## gas-phase reaction PEt3 → PEt2 + Et
PBE0-D3(BJ) results
bond dissociation enthalpy at 298 K: 285.0 kJ/mol
reaction entropy at 298 K and 1 bar: 199 J/(mol K)

## corundum (aluminum(III) oxide), carbon-nitrogen pair (C_{O}–N_{O}), charge +2, spin 1/2, about C1 symmetry, nucleus: N with 1 C at 1.41 Å and 4 Al at 1.92 to 2.25 Å, part of the defect, 1.41 Å from the atom with the most spin
HSE results
nitrogen-14 hyperfine interaction tensor eigenvalue closest to zero: -5.87 MHz
¹⁴N principal hyperfine coupling constant (middle by magnitude): -6.23 MHz
A(¹⁴N) principal value (largest in magnitude): 17.2 MHz
core spin-polarisation contribution to the ¹⁴N Fermi contact term: -6.84 MHz

## fourth transition state in the aqueous cleavage of the Hf-O bond of Hf(OH)2F-OHf(OH)3 (a cluster model of HfO2) by H2O2 (keeping its O-O bond), 3 further explicit waters, etchant at 1 mol/L, a path on which the metal first binds the new group; at this point: Hf-O forms and H transfer
B3LYP-D4/C-PCM results
internuclear distance of the scissile Hf–O bond to the leaving group: 2.366 angstrom
imaginary frequency magnitude: 563 cm-1
Hf···O distance for the bond being formed: 2.169 angstrom
entering group–reaction centre–leaving group angle: 83 deg

## In-Ga-Zn oxide (amorphous, 10:1:1 metal atomic ratio), O atom (bonded to 4 In; 2.92 Å from the defect) (the higher in coupling of 2 such) at an O vacancy holding two H (charge +2; as one H on metal and a hydroxyl; the missing O was bonded to 4 In; nearest metals In at 2.1 Å, In at 2.2 Å, In at 2.3 Å, In at 2.3 Å and In at 3.4 Å)
LAK on r2SCAN geometries results
remark: such values missed their lab check; a learned potential made the glass
nuclear quadrupole coupling constant C_Q of ¹⁷O: 1.82 MHz

## H-passivated AlN(0001), reaction GeH4(g) + H* → GeH3* + H2(g) (exchange with a surface group; the molecule's H atom bonds to the surface group's H atom, and the rest of the molecule stays on the surface) at a surface Al atom, H-covered to 0.75 monolayer, 1.00 nm² periodic surface cell
transition-state theory on rev-vdW-DF2//r2SCAN+rVV10 results
remark: not checked against measurements
log10 of the number of barrier crossings per second per free site from the gas at 1 Torr, 1100 °C: 2.9
log10 of the number of barrier crossings per second per free site from the gas at 1 Torr, 1350 °C: 3.0
log10 of the number of barrier crossings per second per free site from the gas at 1 Torr, 1600 °C: 3.1
log10(k/s⁻¹) from the adsorbed state at 1100 °C: 8.7
log10(k/s⁻¹) from the adsorbed state at 1350 °C: 9.2
log10(k/s⁻¹) from the adsorbed state at 1600 °C: 9.6

## amorphous In-Zn mixed oxide with a molar In-to-Zn ratio of 1:3, Zn atom (bonded to 5 O; to 4 O without the defect; 2.54 Å from the defect) at interstitial H (charge +1; as a hydroxyl; nearest metals Zn at 2.5 Å, Zn at 2.5 Å, Zn at 2.6 Å, Zn at 2.6 Å and Zn at 2.6 Å)
r²SCAN results
remark: such values missed their lab check; a learned potential made the glass; includes a lasting rearrangement of the glass
nuclear quadrupole coupling constant C_Q of ⁶⁷Zn: 11.7 MHz
asymmetry parameter η of the electric field gradient tensor: 0.70

## pair of neutral H and Sr atoms in vacuum, pair energy minus the sum of the isolated-atom energies, lowest state found
scalar-relativistic LDA results
remark: not checked against measurements
V(r = 0.05 Å): 7320.5 eV
V(r = 0.07 Å): 4588.2 eV
V(r = 0.1 Å): 2695.0 eV
V(r = 0.125 Å): 1878.8 eV
V(r = 0.15 Å): 1367.1 eV
V(r = 0.2 Å): 790.1 eV

## Al(C₂H₅)₃ + OH → Al(CH₃CH)(C₂H₅)₂ + H₂O (abstraction, gas phase)
PW6B95-D3(BJ)//ωB97X-D3(BJ) results
remark: the same calculation in ωB97M-V missed its lab check on activation energies; the saddle lies below the separated products
enthalpy of activation at 298 K (doublet pathway, from separated reactants): -136.7 kJ/mol

## monoclinic ZrO2 (P21/c), C on O's site, on the 4e site with 3 Zr + 1 O neighbours at a mean 2.21 Å
DD-RSH-CAM results
remark: an unsure finite-size correction
(6+/3+) charge transition level above the VBM: 3.41 eV
(6+/3+) charge transition level below the CBM: 2.88 eV

## (101) surface of α-cristobalite SiO₂ with a single-silanol density of 4.9 nm⁻², etch step (*O)3Si(OCH3) + HCl(g) → (*O)3SiCl + CH3OH(g) (HCl replacing OCH3), A_cell = 1.63 nm²
HSE06-D3(BJ)//r2SCAN+rVV10 results
remark: not checked against measurements
energy of adsorption before reaction (negative = favourable): -0.49 eV
energy of the separated products relative to the separated reactants: 0.17 eV
energy of the adsorbed products relative to the separated reactants: -0.11 eV
energy required to desorb the volatile reaction product: 0.29 eV

## amorphous hydrogenated silicon carbide (a-SiC:H) containing 42 at.% hydrogen (Si₄₀C₄₄H₆₀ model), one Xe atom, most stable site in a single supercell, center 2.22 Å from the nearest unperturbed host atom, shortest guest–host distance d(Xe–H) = 2.44 Å
r2SCAN+rVV10 results
remark: not checked against measurements; the glass is a bond-switching model
ΔE_sol (free gas → dissolved state, negative if exothermic): 0.60 eV
ΔZPE of dissolution: 0.01 eV

## rutile TiO2 with 1 Si for Ti in 8 formula units, (001) film at -2% biaxial strain, space group C2/m, the ideal rutile cell's axes a ≤ b
GGA-PBEsol results
remark: the same calculation in r2SCAN+rVV10 missed its lab check; r2SCAN+rVV10 missed a lab check of how strain shifts anatase's soft mode; undoped rutile TiO2 comes out much too soft
frequency of the soft mode polarized along a: 68 cm-1
polar soft-mode frequency ω_SM along b: 68 cm-1
wavenumber of the soft transverse optical phonon polarised along c: 119 cm-1
relative contribution of the soft mode to the lattice dielectric constant along a: 0.12
relative weight of the soft mode in the phonon part of the permittivity (E ∥ b): 0.12
soft-mode dielectric strength normalised to the sum over all polar phonons (E ∥ c): 0.27

## gaseous ZrF4(NHMe2), name: (dimethylamine)tetrafluorozirconium
ωB97M-V//ωB97X-D3(BJ) results
remark: the ion is at best metastable
Zr 4d contribution to the orbital occupied by the extra electron at the optimized anion geometry: 58 %
Zr 5s contribution to the orbital occupied by the extra electron at the optimized anion geometry: 23 %
F 2p contribution to the orbital occupied by the extra electron at the optimized anion geometry: 6 %
excess-electron MO fraction outside the free atoms' occupied AO shells (optimized anion): 9 %
root-mean-square radius of the excess electron's orbital at the optimized anion geometry: 2.0 angstrom

## gallium mononitride, boron substituting for gallium, uncharged defects, mean over crystal directions
r2SCAN + T-matrix and Boltzmann transport results
remark: this method missed its lab check
threshold defect concentration (10% decrease in lattice thermal conductivity κ_lat, 300 K): 1.3e+19 per cm³
threshold defect concentration (50% decrease in lattice thermal conductivity κ_lat, 300 K): 2.3e+20 per cm³

## zinc-blende ZnS(110), with one H2S for each top Zn, a third of them split into SH and H, O atom (in ClMoO2; bonded to Mo; accepting an H bond from S; one of 2 alike) of the adsorbed product of the step S-H* + MoO2Cl2 → S-MoO2Cl* + HCl, coverage 0.82 per nm²
r2SCAN+rVV10 results
remark: the surface is metastable, as it has a lower form; the product may have lower forms
d_O-Mo: 1.71 angstrom
d(H···A) of the H-bond accepted from S: 2.13 angstrom
Δz above the uppermost heavy atom of the adsorbate-free surface: 1.1 angstrom

## amorphous InGaZnO4 (cooled at 270 K/ps), O atom (bonded to 2 In, 1 Ga and 1 Zn; 3.01 Å from the defect) at an O vacancy (charge 0; the missing O was bonded to 1 In, 1 Ga and 2 Zn; nearest metals In at 1.6 Å, Zn at 1.8 Å, Ga at 2.3 Å, Zn at 2.8 Å and Ga at 3.4 Å)
HSE06 on r2SCAN geometries results
remark: such values missed their lab check; a learned potential made the glass
nuclear quadrupole coupling constant C_Q of ¹⁷O: 2.84 MHz

## Cl segregated to the coincidence interface between Mo(110) and Ti(0001), area per solute 1.05 nm², surface cell ratio 15:14, relative rotation 0.4°, residual Ti strain 1.4% / -0.6%
GGA-PBEsol results
remark: the same calculation in r2SCAN missed its lab check; an idealized interface, with no sites tried inside the Ti; the partner has distorted; a lower, rearranged form isn't counted
change in Griffith work of interfacial separation per solute atom (Rice-Wang, negative if embrittling), solute on the titanium fracture surface: -4.80 eV

## C adsorbed on the Al-terminated (110) surface of θ-CuAl₂ (one atom per cell), cut with its top layer 1.35 Å above the next (Al) layer, termination variant 1, 163 Å² surface cell
r2SCAN + Boltzmann transport results
remark: this method missed its lab check on pure metals
degree of diffuse electron scattering, 1 - p (0 when purely specular): 0.647
excess resistivity × film thickness per surface, thick-film limit, mean over current directions: 8.48 μΩ cm nm
thickness-normalised excess resistivity Δρ·d for one surface of a thick film, current in the [001] direction: 7.81 μΩ cm nm
thickness-normalised excess resistivity Δρ·d for one surface of a thick film, current in the [11̄0] direction: 9.14 μΩ cm nm
defect cross-section for diffuse scattering: 42.5 Å²
surface-defect resistivity increase times thickness, referred to the clean surface, per 1 nm⁻² of defects: 5.57 μΩ cm nm

## O-site vacancy in 1:2 In:Zn amorphous oxide (cation atomic ratio), N = 156 atoms, sample 7, E_F − E_CBM = 0, with respect to ½O₂
DD-PBE0 results
remark: a learned potential made the glass; not checked against measurements; corrected for the glass's own relaxation
formation energy of the energetically most favourable site, charge +2: 1.99 eV
formation energy of the energetically most favourable site, charge 0: 2.71 eV

## gaseous sulfuryl chloride (SO2Cl2), S atom (bonded to 2 O and 2 Cl), isolated molecule
RPBE ΔSCF on r2SCAN+rVV10 geometries results
S 2p3/2 core ionization energy (vacuum-level reference, calibrated using one measured peak): 175.57 eV
sulfur 2p3/2 core-electron binding energy shift (ΔCEBE) from S bonded to 2 H in gaseous H₂S: 5.37 eV

## gas-phase dissociative ionization e⁻ + Sn(OH)(acac) → Sn(acac)⁺ + OH + 2 e⁻, acac: acetylacetonato
ωB97M-V//ωB97X-D3(BJ) results
remark: not checked against measurements
E_th (thermochemical, 0 K): 9.69 eV

## gaseous ReCp(CO)2(NMe3)
PBE0-D3(BJ) results
μ: 5.93 D
orbital energy of the HOMO: -5.38 eV
computed E_gap (HOMO-LUMO): 4.92 eV
ZPE correction to the electronic energy: 594.1 kJ/mol
S⦵(298 K): 500 J/(mol K)
harmonic ν̃ of the most intense IR band: 1960 cm-1

## amorphous TiO2 with 4.1 OH per nm², reaction O-H* + HfCp2Cl2 → O-Hf(C5H5)2Cl* + HCl (HfCp2Cl2 = dichlorobis(cyclopentadienyl)hafnium), 1.46 nm² cell
optB88-vdW//r2SCAN+rVV10 results
remark: not checked against measurements; one patch of a glass that a learned potential made
reaction energy before product desorption, relative to the separated reactants: -1.18 eV
energy of the separated products relative to the separated reactants: -0.53 eV
E(separated products) − E(separated reactants), with the surface annealed: -0.80 eV
energy cost of desorbing the volatile by-product: 0.65 eV

## substitutional N on the O site in amorphous Ga-Zn-O (Ga:Zn = 1:1), oxygen site, original nearest neighbors: Ga 1.89 Å, Zn 1.94 Å, Zn 1.97 Å, Zn 2.05 Å
HSE results
remark: a learned potential made the glass; not checked against measurements, and a related check on crystals missed; a single hole may be bound too weakly; one site in one model
effective U of the defect: -0.27 eV

## 4H-carborundum, oxygen substituting for carbon, 4H phase, O displaced from the C h site on relaxation, 1×10²⁰ neutral defects per cm³
PBEsol (partly with r2SCAN force constants) + T-matrix and Boltzmann transport results
remark: the same calculation in r2SCAN missed its lab check; from a small supercell, whose images affect the defect strongly
in-plane (⊥ c) lattice thermal conductivity at 300 K: 161 W/m·K
κ_L ∥ c at 300 K: 152 W/m·K

## Ni3Sn (P63/mmc), (0001) top surface, current in that plane and perpendicular to [11-20], single crystal with fully diffuse surfaces
r2SCAN + a Boltzmann size-effect model results
remark: not checked against measurements; its bulk resistivity comes from a calculation that missed its lab check
electrical resistivity at T = 295 K for a square cross-section interconnect line with 5 nm width: 66.3 μΩ cm
electrical resistivity at T = 295 K for a square cross-section interconnect line with 10 nm width: 41.4 μΩ cm
electrical resistivity at T = 295 K for a square cross-section interconnect line with 20 nm width: 28.8 μΩ cm

## Tl-doped SiGe (F-43m, 6.25% of Ge sites substituted, 1.5×10²¹ cm⁻³), ordered alloy supercell, periodic charge-neutral doping, pristine r2SCAN lattice constants, SOC not included
HSE06 on r2SCAN geometries results
remark: not checked against measurements
root-mean-square matrix element for hole scattering by dopants, multiplied by the cell volume, at wavevector transfer 0.80 Å⁻¹ and 0.36 eV from the band edge: 160 eV Å³

## La in place of Hf at the 180° domain wall on (010) in polar orthorhombic (Pca21) Hf0.5Zr0.5O2, with the tetragonal pattern kept and the polar layers in register, cations ordered in planes that alternate along c, charge -1, defect at (0, 0, 0) of the non-polar parent's cell, one defect per 53 Å² of wall, wall moving with oxygen staying in its cation tetrahedron
r2SCAN on r2SCAN+rVV10 geometries results
remark: not checked against measurements; the wall slides freely from some places; a well on the path isn't counted; uncorrected for its images' field, which can attract the wall
overall energy barrier for the domain wall to pass the defect, easier direction: 0.335 eV
overall migration barrier of the domain wall past the defect in the harder direction: 0.500 eV

## layered hexagonal phase of GaN with a scandium cation fraction of 41.7%, constrained to stay flat, pinned to the wurtzite polymorph's (0001) surface mesh, biaxial in-plane strain of -2%, cation disorder from a single Ga₂₈Sc₂₀N₄₈ SQS
r2SCAN+rVV10 results
remark: not checked against measurements
relative energy (wurtzite film = 0): 389.4 meV per formula unit

## a stack of amorphous SiO2 on monolayer MoS2, interface 2
HISS results
remark: one small model of the interface; the same calculation in HSE06 missed its lab check
valence band offset (VBM of monolayer MoS2 less that of amorphous SiO2): 3.40 eV
conduction band offset (CBM of amorphous SiO2 less that of monolayer MoS2): 3.00 eV

## the reaction CH3CH2CH2* → CH3CH2CH* + H* on Si-terminated C54-TiSi2(111)
optB88-vdW//rev-vdW-DF2 results
remark: not checked against measurements
energy change of the surface reaction, each species adsorbed on its own: 0.36 eV

## Cl-adsorbed Al(110) (θ = 8.9 Cl/nm², initially adsorbate-free surface), removal of one surface atom as AlCl(g), 0.90 nm² slab cell
rev-vdW-DF2//r2SCAN+rVV10 results
remark: not checked against measurements; a rebuilt layer, which a real surface needn't reach; an upper bound
ΔE_removal at the most favorable site found, with any ligands drawn from the surface: 1.86 eV